Computed values

Calculations on a surface Co atom (bonded to 9 Co, and to Cl of the adsorbate; 0.1 Å above the adsorbate-free surface's top heavy atom; one of 7 alike) beside the adsorbed product of the step MoOCl4 → MoOCl3* + Cl* on bare Co(0001) (coverage 1.19 per nm²) with PBEsol ΔSCF on r²SCAN+rVV10 geometries (remark: its lab check passed, but had no case like this; its calibration, in a metal, may not carry over; the product may have lower forms; about the mean of a spin-split line) yield a binding energy of the Co 2p3/2 photoemission line (zero at the Fermi level, calibrated using one measured line) of 778.14 eV.
Calculations on gaseous SnCl2(thf) (name: dichloro(tetrahydrofuran)tin) with r²SCAN-D4//ωB97X-D3(BJ) (remark: not checked against measurements) yield a vertical ionization energy of 8.88 eV, an IE_ad of 8.39 eV, an AEA to a weakly bound anionic complex of fragments of 1.10 eV and a VDE (fragmented anion, loosely held together) of 1.99 eV.
With PBE0-D3(BJ)//ωB97X-D3(BJ), we obtain for the gas-phase ion-pair formation e⁻ + Si(OMe)3(O2CH) → Si(OMe)2(O2CH)⁺ + OCH3⁻ + e⁻ (remark: not checked against measurements) a thermochemical threshold at 0 K of 9.41 eV.
With DFT-r2SCAN, we obtain for YNi2B2C (#139) a lattice parameter a of 3.518 angstrom and a unit-cell parameter c of 10.409 angstrom. When it is measured, a = 3.526 Å (298 K).
Calculations on the reaction Si-H* + Hacac → Si-acac* + H2 (Hacac = acetylacetone (enol)) on Si(100)-(2×1), with one H on each dimer atom (1.18 nm² cell, gas at 10 Pa) with transition-state theory on optB88-vdW//r²SCAN+rVV10 (remark: r2SCAN+rVV10 missed its lab check on sticking probabilities; a higher saddle may lie on the way) yield an Ea(from adsorbed state, 250 °C) in the Arrhenius rate law of 1.19 eV, a log10 of the rate constant from the adsorbed state in s⁻¹ at 250 °C of 0.9, a decadic logarithm of the reverse reaction rate constant, k in s⁻¹, at 250 °C of -3.5 and a lg of the reactive collision probability at the surface at 250 °C of -12.1.
With r²SCAN+rVV10//rev-vdW-DF2, we obtain for the reaction AlH3(N(CH3)3)* → AlH3* + N(CH3)3* on Al-terminated θ-CuAl2(001) precovered with 15.7 Al per nm² (1.46 nm² cell) (remark: the same calculation in rev-vdW-DF2 missed its lab check on clean surfaces' barriers; the barrier may be too high, as the path starts above the reactants' lowest state; only an estimate, as no saddle converged) an energy barrier for the surface reaction from the adsorbed initial state of 0.85 eV, a transition-state level on the energy profile, with the gas-phase reactant as zero of -0.50 eV and a difference in gas-referenced transition-state energy between the covered and clean surfaces (covered − clean) of 0.53 eV.
Calculations on an O atom (neighbours Zn at 1.97 Å (which has 4 O), Zn at 2.03 Å (4 O), Zn at 2.15 Å (4 O), In at 2.19 Å (4 O); 3.52 Å from the defect) at an O vacancy (charge +1; the missing O was bonded to 2 In and 1 Zn; nearest metals Zn at 1.8 Å, In at 2.2 Å, In at 2.3 Å, Zn at 3.2 Å and Zn at 3.3 Å) in amorphous In-Zn oxide (In:Zn = 1:3) with LAK on r²SCAN geometries (remark: not checked against measurements; a learned potential made the glass; it may ionize in a larger cell; this form is never the stable one in HSE06) yield a one-third of the trace of the ¹⁷O hyperfine tensor of -43.0 MHz, a smallest-magnitude ¹⁷O A-tensor principal component of -32.7 MHz, an intermediate-magnitude ¹⁷O A-tensor principal component of -33.0 MHz and a largest-magnitude principal component of the oxygen-17 hyperfine interaction of -63.4 MHz.
With rev-vdW-DF2, we obtain for an ordered monolayer of the amine C6H7N (R-NH2 → RNH2*, R = phenyl) on (001) face of bare monoclinic WO3 (3.69 molecules per nm², 2 per cell) (remark: this kind of calculation missed its lab check; such changes were mostly too negative) a work function change upon coating (vacuum level shift, no band bending) of -1.70 eV.
With DFT-HSE06, we obtain for a N–Si defect pair (NO–SiIn) in bixbyite In2O3 (#206) (charge +3, spin 1/2, on the In site with 6 O at a mean 2.19 Å, about C1 symmetry, nucleus: In with 6 O at 2.11 to 2.35 Å, 3.22 Å from the atom with the most spin) (remark: the isotropic part lacks core polarization) an A(¹¹⁵In) principal value (smallest in magnitude) of 35.1 MHz, an intermediate-magnitude principal value of the ¹¹⁵In hyperfine tensor of 35.4 MHz and a ¹¹⁵In hyperfine A-tensor eigenvalue with the largest absolute value of 50.9 MHz.
Calculations on the reaction Br(g) → Br(surface) on Br-adsorbed Mo(110) (θ = 4.8 Br/nm², initially adsorbate-free surface) (0.84 nm² cell) with r²SCAN+rVV10 (remark: this method missed its lab check) yield an average reaction energy from zero to this coverage of -4.24 eV.
Calculations on L10 PtZn with RPBE + Boltzmann transport with electron-phonon scattering (remark: the same calculation in r2SCAN missed its lab check) yield a phonon-limited electrical resistivity along a at 295 K of 4.19 uOhm cm, a c-axis phonon-limited resistivity at 295 K of 2.68 uOhm cm, a phonon-limited ρ (295 K, from direction-averaged σ) of 3.53 uOhm cm and an electron mean free path λ at 295 K, from the ρλ product and the phonon-limited resistivity of 31.2 nm.
Calculations on the gas-phase ion-pair formation e⁻ + AlCl(OiPr) → Al(OiPr)⁺ + Cl⁻ + e⁻ with r²SCAN-D4//ωB97X-D3(BJ) (remark: not checked against measurements) yield a thermochemical threshold at 0 K of 8.02 eV.
With r²SCAN+rVV10, we obtain for layered hexagonal AlN (constrained planar) with 8.33% of the cations replaced by Y in complete columns along the c axis (stress-free, Al44Y4N48 cell) (remark: not checked against measurements) an energy difference from the wurtzite phase, E − E_wurtzite of 287.1 meV per formula unit.
With r²SCAN+rVV10, we obtain for atomic oxygen adsorbed on the clean (111) facet of Pt (coverage 0.94 per nm²) (remark: this method missed its lab check; the program warned about an electronic state) an adsorption energy, negative when adsorption is favourable of -4.21 eV and an adsorption energy using one-half the total energy of free O2 as the zero of -1.38 eV.
With DFT-r2SCAN, we obtain for an In atom (bonded to 5 O at 2.06 to 2.15 Å) in a-InGaZnO4 (low density, 5.24 g/cc) (defect-free, quenched sample 1) (remark: such values missed their lab check, which had only other elements; a learned potential made the glass) a QCC C_Q for In-115 of 219 MHz and an asymmetry ηQ of the quadrupole coupling tensor of 0.48.
With DFT-HSE06, we obtain for a threefold-coordinated Ga with a dangling bond, bonded to two As and one O, near the interface of Al2O3 on the Ga-terminated GaAs(001) surface (0.5 Å into the GaAs from interface 2, the lower cation-terminated (001) face of GaAs against Al2O3, total charge 0, reaction: Ga• + H2O → Ga-OH + H) (remark: one path at one site in one model; the released atom ends up bonded, not free; the products have a lower arrangement; not checked against measurements) a final-state energy relative to the isolated neutral dangling bond and gas-phase H2O of 0.20 eV.
With RPBE on rescaled r²SCAN geometries, we obtain for the Mn_Al–F_Al pair (with F off-center) in Al (#225) (108-site supercell) (remark: not checked against measurements; takes r2SCAN's k-mesh correction, which is too large for this functional; may include binding to the vacancy beside F; may not be converged with the k-mesh; only an order of magnitude, with no vibrational entropy) a common logarithm of the equilibrium pair formation constant at 100 °C (pairs over the product of unbound solutes, each normalised per host atom, at infinite dilution) of 2.1 and a common logarithm of the equilibrium pair formation constant at 400 °C (pairs over the product of unbound solutes, each normalised per host atom, at infinite dilution) of 1.6.
With PBEsol on r²SCAN+rVV10 geometries, we obtain for an isolated slab with 6 metal-atom layers built from bulk ferroelectric Pca21 Hf0.5Zr0.5O2 in the (001) orientation (polar axis c, Hf and Zr in alternate planes, with 1 × (NH2⁻ added on the positive face and H⁺ added on the negative face) per 26 Å² cell) (remark: not checked against measurements; sensitive to the arrangement of H) a vacuum-level shift on going from the negatively to the positively polarised face of -1.20 eV.
With transition-state theory on r²SCAN+rVV10, we obtain for HfCl4 adsorbed on a full inhibitor layer of butylphosphonic acid (bound by BuPO3H2 → PC4H10O3* + H*; 3.8 per nm²) on pristine C54-TiSi2(001) (1.57 nm² cell, gas at 10 Pa) (remark: not checked against measurements; the slab has a lower form; with estimated vibrations) a base-10 logarithm of the equilibrium fractional coverage of the intact adsorbate at 250 °C, without reactions of -1.6.
Calculations on the reaction H2(g) + Cl* → H* + HCl(g) (exchange with a surface group; the molecule's H atom bonds to the surface group's Cl atom, and the rest of the molecule stays on the surface) at a surface Ga atom at the trench's edge on otherwise adsorbate-free β2(2×4) GaAs(001) (a neighbouring As bears H, 2.55 nm² cell) with RPBE//r²SCAN+rVV10 (remark: not checked against measurements) yield a pre-reaction adsorption energy, negative when bound of 0.08 eV, an energy change on going from the separated reactants to the separated products of 0.91 eV, a reaction energy ΔE, separated reactants → adsorbed products (before desorption) of 0.84 eV and a product desorption energy of 0.07 eV.
Calculations on Sb on the B site (SbB) in zinc-blende BP (neutral) with PBEsol (partly with r²SCAN force constants) + T-matrix and Boltzmann transport (remark: the same calculation in r2SCAN missed its lab check; rough, as it's largely extrapolated to long waves; rough, as its electronic state depends on the k-points) yield a κ_lat(300 K) at a defect concentration of 1×10²¹ cm⁻³ of 31.5 W/mK.
With PBE0-D3(BJ)//ωB97X-D3(BJ), we obtain for dissociative attachment (e + PBr → P⁻ + Br, gas phase) (remark: not checked against measurements) a thermochemical threshold at 0 K of 2.14 eV.
Calculations on gaseous GeCl3(dmae) (name: trichloro(2-dimethylaminoethoxy)germane) with r²SCAN-D4//ωB97X-D3(BJ) (remark: not checked against measurements) yield a vertical ionization energy of 9.45 eV, an adiabatic ionization potential with rearrangement of the cation of 7.54 eV, an adiabatic EA with rearrangement of the anion of 1.67 eV and a VDE of the anion after isomerisation of 2.95 eV.
Calculations on the gas-phase reaction e + MoH2F2 → MoH2F + F⁺ + 2e with PBE0-D3(BJ)//ωB97X-D3(BJ) (remark: not checked against measurements; a ground state's spin is unsure) yield a thermochemical threshold at 0 K of 22.68 eV.
With transition-state theory on rev-vdW-DF2//r²SCAN+rVV10, we obtain for the reaction O-H* + MoO2Cl2 → O-MoO2Cl* + HCl (first ligand exchange) on hydroxylated bixbyite Y2O3(111) with 3.1 bridging OH/nm² (1.94 nm² cell) (remark: r2SCAN+rVV10 missed its lab check on barriers; a higher saddle may lie on the way; a lower path may exist) a log10 k (s⁻¹) for barrier crossing from the adsorbed state, 100 °C of -9.2, a log10 k (s⁻¹) for barrier crossing from the adsorbed state, 200 °C of -4.4, a log10 k (s⁻¹) for barrier crossing from the adsorbed state, 300 °C of -1.3 and a log10 k (s⁻¹) for barrier crossing from the adsorbed state, 400 °C of 0.8.
With PBE0-D3(BJ)//ωB97X-D3(BJ), we obtain for the gas-phase oxidative addition of SiH2Cl2 to Co(CO)2(NO) to form CoH(SiHCl2)(CO)2(NO) (remark: the same calculation in ωB97M-V missed its lab check on activation energies; the saddle lies below the product; spin-contaminated; part of the path wasn't followed, so the barrier may be higher) an enthalpy of the singlet transition state relative to the separated reactants at 298 K of -57.3 kJ mol⁻¹.
Calculations on I⁻ formation via the gas-phase ion-pair process PtI + e → I⁻ + Pt⁺ + e with ωB97M-V//ωB97X-D3(BJ) (remark: not checked against measurements) yield a thermochemical threshold at 0 K of 8.25 eV.
Calculations on vanadium on the Si site in low quartz (SiO2) (charge -1, spin 1, about C2 symmetry, nucleus: V with 4 O at 1.86 Å, part of the defect and with the most spin) with r²SCAN on HSE06 geometries (remark: not checked against measurements) yield a CQ(⁵¹V) of -0.46 MHz.
Calculations on O vacancy decorated with 2 H atoms near the amorphous HfO2/amorphous InGaZn4O7 interface (0.6 Å into the amorphous InGaZn4O7 from interface 1) with DFT-r2SCAN (remark: one site in one model; a nearby site is lower; a lower state of another sort isn't counted; includes a wider rearrangement of the stack; a lower structure may be missing; the passivant doesn't stay bonded at the defect; not checked against measurements) yield a −ΔE for the capture of 2 free H atoms, EF at the VBM of a-InGaZn4O7 of 7.88 eV and an Eb relative to 2 free H atoms (positive if bound), EF at midgap of a-InGaZn4O7 of 6.55 eV.
Calculations on the reaction Si-O + H2 → Si-H + H-O of one molecule with one Si-O bond in P-doped amorphous SiO2 (PSG) with eight Si atoms for every P atom (simulation cell Si32P4O74) (at one 1.62 Å bond picked as typical, with the attacked Si bonded to 4 O, and the leaving O to 2 Si at an angle of 148° to the bond) with transition-state theory on r²SCAN+rVV10 (remark: not checked against measurements; the glass is a bond-switching model; no tunnelling or back reaction) yield a log10 of the frequency factor in s⁻¹ at 25 °C, zero-point term included of 11.7, a log10 of the rate constant in s⁻¹ from the pre-reaction complex at 400 °C of -8.5, a lg r at 400 °C (reaction frequency r per bond in s⁻¹, gas uptake equilibrated at 1 bar) of -14.6, a log10 of the frequency factor in s⁻¹ at 400 °C, zero-point term included of 11.5, a log10 of the rate constant in s⁻¹ from the pre-reaction complex at 900 °C of -0.1 and a lg r at 900 °C (reaction frequency r per bond in s⁻¹, gas uptake equilibrated at 1 bar) of -5.6.
With r²SCAN+rVV10, we obtain for the ligand transfer F* + AlCl(CH3)2 → CH3* + AlFCl(CH3), which hands CH3 to a top Ga atom (originally bonded to 3 F and 2 O) on fluorinated β-Ga2O3(010), with 11.6 F per nm² (1.37 nm² cell) (remark: this method missed its lab check on barriers; a higher saddle may lie on the way; the saddle covers only a later part of the step; the saddle covers only part of the step; the saddle may be that of another motion; the surface is metastable, as it has a lower form) an ETS − E_products(ads) of 0.24 eV.
With DFT-PBEsol, we obtain for w-Zn0.67Mg0.33O with 2.08% Sn and 2.08% compensating vacancies on the cation sublattice (stress-free, one quasi-random Zn30Mg16SnO48 cell, single domain) (remark: not checked against measurements; linear only in small strains) an elastic tensor component C11 of 187 GPa, an elastic tensor component C12 of 111 GPa, an elastic tensor component C13 of 95 GPa, an elastic tensor component C33 of 129 GPa and an elastic tensor component C44 of 40 GPa.